First-principles data

We ran HSE06 on a N dopant on an O site next to an Al dopant on a Zr site in monoclinic ZrO2 (charge +1, spin 1/2, on the O site with 3 Zr at a mean 2.09 Å, about C1 symmetry, nucleus: Zr with 7 O at 2.01 to 2.37 Å, 2.97 Å from the atom with the most spin) (remark: this charge is never the stable one) and found that its quadrupole coupling eQVzz/h of ⁹¹Zr is -39.0 MHz, its field-gradient asymmetry η is 0.30, its net spin on the atom (in its Voronoi cell) is 0.005 electrons, its net s spin on the atom (in its PAW sphere) is 0.001 electrons, its net p spin on the atom (in its PAW sphere) is 0.001 electrons and its net d spin on the atom (in its PAW sphere) is 0.002 electrons.